DFT results

We ran B2GP-PLYP-D3(BJ)//ωB97X-D3(BJ) on the gas-phase dissociative electron attachment e⁻ + YMeCl2 → YMeCl⁻ + Cl (remark: not checked against measurements) and found that its 0 K thermochemical limit for the reaction is 4.12 eV.
We ran ωB97M-V//ωB97X-D3(BJ) on the gas-phase electron-impact dissociative ionization SiCl$_{3}$(NSi$_{2}$H$_{6}$) + e⁻ → NSi$_{2}$H$_{6}$⁺ (rearranged) + SiCl$_{3}$ + 2e⁻ (remark: not checked against measurements) and found that its 0 K thermochemical limit for the reaction is 10.74 eV.
We ran r2SCAN-D4//ωB97X-D3(BJ) on the gas-phase electron-impact dissociative ionization Nb(OH) + e⁻ → Nb⁺ + OH + 2e⁻ (remark: not checked against measurements; an atom's spin-orbit lowering may be too small) and found that its 0 K thermochemical limit for the reaction is 11.72 eV.
We ran CCSD(T)//ωB97X-D3(BJ) on the gas-phase dissociative electron attachment e⁻ + MnI(CO) → Mn(CO) + I⁻ (remark: not checked against measurements; spin-contaminated; a ligand is only loosely held, with no true bond) and found that its 0 K thermochemical limit for the reaction is -0.39 eV.
We ran ωB97M-V//ωB97X-D3(BJ) on the gas-phase ion-pair formation e⁻ + Et2O → CH3CHOCH2CH3⁺ + H⁻ + e⁻ (parent molecule: diethyl ether) (remark: not checked against measurements) and found that its 0 K thermochemical limit for the reaction is 9.29 eV.
When the gas-phase dissociative ionization e⁻ + Mg(tBu)Cl → Mg(tBu)⁺ + Cl + 2 e⁻ is calculated with ωB97M-V//ωB97X-D3(BJ) (remark: not checked against measurements), the 0 K thermochemical limit for the reaction is 11.04 eV.
We ran ωB97M-V//ωB97X-D3(BJ) on the gas-phase dissociative electron attachment e⁻ + ZrCl4(SMe2) → ZrCl3(SMe2) + Cl⁻ (remark: not checked against measurements) and found that its 0 K thermochemical limit for the reaction is 1.11 eV.
We ran PBE0-D3(BJ)//ωB97X-D3(BJ) on dissociative ionization of gaseous InOCl into InCl + O⁺ + 2 e⁻ by electron impact (remark: not checked against measurements) and found that its 0 K thermochemical limit for the reaction is 15.90 eV.
When the gas-phase ion-pair formation e⁻ + 1,3-C4H6 → CH2CHCHCH⁺ (rearranged) + H⁻ + e⁻ (parent molecule: 1,3-butadiene) is calculated with CCSD(T)//ωB97X-D3(BJ) (remark: not checked against measurements), the 0 K thermochemical limit for the reaction is 11.12 eV.
We ran r2SCAN-D4//ωB97X-D3(BJ) on the gas-phase dissociative electron attachment e⁻ + Si(allyl)H3 → Si(allyl)H2⁻ (rearranged) + H (remark: not checked against measurements) and found that its 0 K thermochemical limit for the reaction is 2.41 eV.
When dissociative ionization of gas-phase CrO$_{2}$F$_{2}$ by electron impact to give CrO$_{2}$F⁺ + F + 2e⁻ is calculated with CCSD(T)//ωB97X-D3(BJ) (remark: not checked against measurements; some of this molecule's thresholds have a large triples correction), the 0 K thermochemical limit for the reaction is 15.27 eV.
When the gas-phase dissociative electron attachment e⁻ + Mo(vinyl)F5 → MoF5⁻ + C2H3 is calculated with B2GP-PLYP-D3(BJ)//ωB97X-D3(BJ) (remark: not checked against measurements), the 0 K thermochemical limit for the reaction is -1.77 eV.
We ran r2SCAN-D4//ωB97X-D3(BJ) on the gas-phase dissociative electron attachment e⁻ + BMeCl2 → BMeCl⁻ + Cl (remark: not checked against measurements) and found that its 0 K thermochemical limit for the reaction is 4.71 eV.
When the gas-phase ion-pair formation e⁻ + MoBr(CO)3 → MoBr(CO)2⁻ + CO⁺ + e⁻ is calculated with CCSD(T)//ωB97X-D3(BJ) (remark: not checked against measurements), the 0 K thermochemical limit for the reaction is 13.23 eV.
When the gas-phase ion-pair formation e⁻ + 4-CF3C6H4NH2 → C6H6N⁺ (SMILES Nc1cc[c]cc1) + CF3⁻ + e⁻ (parent molecule: 4-(trifluoromethyl)aniline) is calculated with B2GP-PLYP-D3(BJ)//ωB97X-D3(BJ) (remark: not checked against measurements), the 0 K thermochemical limit for the reaction is 10.82 eV.
We ran PBE0-D3(BJ)//ωB97X-D3(BJ) on the NbF$_{3}$Cl + F⁻ channel of DEA to gaseous NbF$_{4}$Cl (remark: not checked against measurements) and found that its 0 K thermochemical limit for the reaction is 1.77 eV.